## RhIn in R3̄m, No. 166
DFT-LDA results
mean density of states in a window of roughly ±0.4 eV centred on EF: 0.493 states/eV per atom

## Rb₂AuBr₃Cl in Amm2, No. 38
HSE06 hybrid DFT results
mean density of states in a window of roughly ±0.4 eV centred on EF: 0.325 states/eV per atom

## MgZn3Y2Si4 in Fmmm
DFT-LDA results
mean density of states in a window of roughly ±0.4 eV centred on EF: 0.310 states/eV per atom

## Pt₃Se₈ in R3̄, No. 148
DFT (PBEsol) results
mean density of states in a window of roughly ±0.4 eV centred on EF: 0.547 states/eV per atom

## Ru₂Ni₄AlGe₅ in I4/mmm, No. 139
SOGGA results
mean density of states in a window of roughly ±0.4 eV centred on EF: 0.397 states/eV per atom

## AgGeSiP₃ in P1, No. 1
SG4 results
mean density of states in a window of roughly ±0.4 eV centred on EF: 0.148 states/eV per atom

## Sn4Te4SSe3 in Cm
DFT-LDA results
mean density of states in a window of roughly ±0.4 eV centred on EF: 0.555 states/eV per atom

## θ-TaN in P-6m2
DFT (PBEsol) results
mean density of states in a window of roughly ±0.4 eV centred on EF: 0.064 states/eV per atom
ω_max(Γ) of the simulation cell: 589.0 cm-1

## Y₆BiO₁₂ in R3̄, No. 148, uniaxial strain ∥ [0001]: -1.6%
r2SCAN meta-GGA results
mean density of states in a window of roughly ±0.4 eV centred on EF: 0.572 states/eV per atom
E_strain: 2.397 meV/atom
tension-positive uniaxial stress: -3.469 GPa

## Ta₅Au in P2/m, No. 10
rev-vdW-DF2 results
mean density of states in a window of roughly ±0.4 eV centred on EF: 0.933 states/eV per atom

## SrAgCuSi₂ in F222, No. 22
HSE06 hybrid DFT results
mean density of states in a window of roughly ±0.4 eV centred on EF: 0.272 states/eV per atom

## Zr₂N in Pnnm, No. 58
rSCAN results
mean density of states in a window of roughly ±0.4 eV centred on EF: 0.469 states/eV per atom

## Ta₉Sn₂Pb in C2/m, No. 12, (100)-plane biaxial strain: -3.6%
r2SCAN meta-GGA results
mean density of states in a window of roughly ±0.4 eV centred on EF: 0.900 states/eV per atom
E_strain: 27.99 meV/atom
average in-plane stress (tensile positive): -3.049 GPa

## AlB₃N₂As₂ in Cmm2, No. 35
HSE06 hybrid DFT results
mean density of states in a window of roughly ±0.4 eV centred on EF: 0.176 states/eV per atom
ω_max(Γ) of the simulation cell: 849.9 cm-1

## Co2NiCu3Sn6 in R-3
r2SCAN meta-GGA results
mean density of states in a window of roughly ±0.4 eV centred on EF: 0.529 states/eV per atom

## Au₃CuAg₂ in C2/m, No. 12
HSE06 hybrid DFT results
mean density of states in a window of roughly ±0.4 eV centred on EF: 0.217 states/eV per atom
formation energy referenced to the P4/mmm phases of AuCu and AuAg: 23.87 meV/atom